Calculated properties

ClOF3 (space group Cm) by derived from diffusion Monte Carlo on cohesion (with LDA's fixed nodes, against r2SCAN+rVV10) => reduction in cohesive energy by diffusion Monte Carlo 0.40 eV per atom
monoclinic CrNi₃KO₈ (space group Cm) by r²SCAN => maximum magnetic moment on an individual atom 1.67 μB, saturation magnetic polarisation Js 0.27 T, unsigned degree of spin polarisation at EF 100 %, energy of the lowest non-ferromagnetic order relative to the ferromagnetic state 312 meV per magnetic atom
orthorhombic CuK₄O₂Br₂ (space group Ibam) by r²SCAN => cell volume per atom 27 A^3/atom
monoclinic MnSrGeO₅ (space group C2/c) by r2SCAN+U => formation energy -2.3 eV per atom
monoclinic Zn₂N₂H₁₄B₂ (space group Cm) by PBE => cell volume per atom 10 A^3/atom
tetragonal SbBO₄ (space group I4₁/a) by r²SCAN => density ρ 6.47 g/cc, atomisation energy per atom 5.00 eV per atom
trigonal AlCdLu (space group P3̄m1) by r²SCAN => cell volume per atom 22 A^3/atom
Ni3Mn2TiO8 (space group Cm) by r2SCAN+U => maximum magnetic moment on an individual atom 3.29 μB, saturation magnetic polarisation Js 0.17 T, energy of the lowest non-ferromagnetic order relative to the ferromagnetic state -37 meV per magnetic atom
tetragonal CaCsIBr₂ (space group P4/mmm) by PBE => formation energy -1.9 eV per atom
monoclinic AlNaK₂H₅ (space group Cm) by r²SCAN => magnetic moment per atom 0.0 Bohr magnetons per atom
orthorhombic PtMn₃B₂ (space group Amm2) by r²SCAN => formation energy 0.0 eV per atom
orthorhombic BePdV (space group Pnma) by r²SCAN => formation energy -0.2 eV per atom
Ruddlesden-Popper ZrBa₂O₄ by r²SCAN => magnetic moment per atom 0.0 Bohr magnetons per atom
cubic CrAcO₃ (space group Pm3̄m) by r2SCAN+U => maximum magnetic moment on an individual atom 2.36 μB, saturation magnetic polarisation Js 0.00 T, energy of the lowest non-ferromagnetic order relative to the ferromagnetic state -113 meV per magnetic atom
monoclinic TaBaRbO₄ (space group P2₁/m) by HSE06 => theoretical minimum vertical gap between the valence and conduction bands 5.09 eV, density ρ 4.22 g/cc, energy above the convex hull of competing phases 65 meV/atom
spinel Sc₂MgSe₄ by PBE => density ρ 4.03 g/cc, energy above the convex hull of competing phases 4 meV/atom, atomisation energy per atom 4.47 eV per atom
B2 IrSc by derived from r2SCAN and from the RPA on formation and cohesion (on PBE's orbitals) => RPA correction to E_form 0.05 eV per atom
RhTeCl (space group Pmmn) by r2SCAN+rVV10 => density ρ 6.33 g/cc, energy above the convex hull of competing phases 56 meV/atom, atomisation energy per atom 3.86 eV per atom, total DOS at the Fermi energy 0.20 per eV per atom
rhombohedral Tc₂MnSrBa₂O₉ (space group R3̄m) by r2SCAN+U => formation energy -2.5 eV per atom
cubic RhV (space group Pm3̄m) by r²SCAN => formation energy -0.3 eV per atom
orthorhombic Al₃W₆V₃Ta₄ (space group Pmm2) by r²SCAN => bulk modulus 227 GPa
Nb3B2H3 (space group Pmmn) by r²SCAN => formation energy -0.5 eV per atom
hexagonal Fe₃Mn₃SiP₂ (space group P6̄2m) by PBE => density ρ 6.63 g/cc, energy above the convex hull of competing phases 21 meV/atom, atomisation energy per atom 4.70 eV per atom, total DOS at the Fermi energy 0.35 per eV per atom
hexagonal Ga₂CaP₂ (space group P6₃/mmc) by r²SCAN => magnetic moment per atom 0.0 Bohr magnetons per atom
monoclinic OsGaPb₂O₆ (space group C2/m) by r²SCAN => density ρ 10.46 g/cc, atomisation energy per atom 4.73 eV per atom
cotunnite-type PbF₂ by HSE06 => theoretical minimum vertical gap between the valence and conduction bands 5.08 eV; vs observed: PbF2 (cubic, Fm-3m): band gap = 5.0 eV
chalcopyrite AlAgTe₂ by r2SCAN, on the structure from r2SCAN+rVV10, of the electrons alone => refractive index from the r2SCAN meta-GGA 2.760, r²SCAN-calculated refractive index anisotropy Δn 0.032
orthorhombic ScBC₂ (space group Pbam) by a learned potential, on a structure that the potential relaxed and DFT didn't => volume after relaxation with a machine-learning interatomic potential instead of DFT 8.76 A^3/atom, formation energy from a machine-learning potential on its own relaxed structure without DFT relaxation -0.288 eV per atom, ML-potential decomposition energy (negative if stable, structure relaxed by the potential and not by DFT) 228 meV/atom
monoclinic Zr₂Mg₇S₁₁ (space group C2/m) by r2SCAN+rVV10 => cell volume per atom 19 A^3/atom
tetragonal Ir₆CoRe (space group P4/nmm) by r²SCAN => bulk modulus 348 GPa
rhombohedral SnRhRbBr₆ (space group R3) by vdW-DF-cx => density ρ 4.93 g/cc
monoclinic TaAcO₄ (space group C2/c) by PBEsol, quasi-harmonic to first order => mean linear thermal expansivity at 300 K calculated with the PBEsol functional 10.8 10⁻⁶/K, mean linear CTE (300–1000 K, PBEsol) 11.6 10⁻⁶/K, average Grüneisen parameter at 300 K (PBEsol) 1.68